Calculated properties

- glassy InGaZnO4, In atom (bonded to 5 O; 2.56 Å from the defect) at an O vacancy holding one H (charge -1; as H on metal; the missing O was bonded to 2 In and 1 Ga; nearest metals Ga at 2.1 Å, Ga at 2.3 Å, In at 2.6 Å, In at 2.8 Å and In at 3.5 Å): DFT-r2SCAN (remark: such values missed their lab check, which had only other elements; a learned potential made the glass; it may ionize in a larger cell; metals trap two of the electrons, and in HSE06 such forms are almost never as stable as charge +1) QCC C_Q for In-115 -248 MHz, electric-field-gradient (EFG) asymmetry η 0.58